DFT results

With DFT-PBEsol, we obtain for Ta_1 on Ru(0001) (remark: the same calculation in r2SCAN+rVV10 missed its lab check on metal adatoms) an adsorption energy relative to the free atom (negative = bound) of -8.624 eV.

Calculations on a single Ge_ad on Si(111) with all top-layer Si atoms singly H-terminated with r²SCAN+rVV10 (remark: not checked against measurements; it has partly or wholly broken a bond of the surface) yield an adsorption energy relative to the free atom (negative = bound) of -2.001 eV.

Calculations on an adsorbed Mo monomer on a pseudomorphic Ru double layer on Rh(111) with DFT-PBEsol (remark: the same calculation in r2SCAN+rVV10 missed its lab check on metal adatoms; the added element's arrangement is assumed) yield an adsorption energy relative to the free atom (negative = bound) of -5.899 eV.

With RPBE, we obtain for a single Co atom adsorbed on Mo(110) at a biaxial strain of −1.5% (remark: the same calculation in r2SCAN+rVV10 missed its lab check on metal adatoms; functionals disagree on its spin) an adsorption energy relative to the free atom (negative = bound) of -3.943 eV.

With r²SCAN+rVV10, we obtain for a single Ru adatom on W(110) with Bi in a quarter of its top layer (remark: this method missed its lab check on metal adatoms; the adatom is metastable, as it's lower once it enters or rearranges the surface; probably depends on the cell's size; the added element's arrangement is assumed) an adsorption energy relative to the free atom (negative = bound) of -5.590 eV.

With r²SCAN+rVV10, we obtain for Ru/Cu(111) (single adatom, 1.5% biaxial tensile strain) (remark: this method missed its lab check on metal adatoms) an adsorption energy relative to the free atom (negative = bound) of -3.469 eV.

Calculations on a single Ru adatom on Co(0001) with Ga in a quarter of its top layer with RPBE (remark: the same calculation in r2SCAN+rVV10 missed its lab check on metal adatoms; the added element's arrangement is assumed) yield an adsorption energy relative to the free atom (negative = bound) of -4.039 eV.

With DFT-PBEsol, we obtain for a single W adatom on the Ta_0.75Co_0.25 top layer of Ta(110) (remark: the same calculation in r2SCAN+rVV10 missed its lab check on metal adatoms; the adatom is metastable, as it's lower once it enters or rearranges the surface; the added element's arrangement is assumed) an adsorption energy relative to the free atom (negative = bound) of -7.681 eV.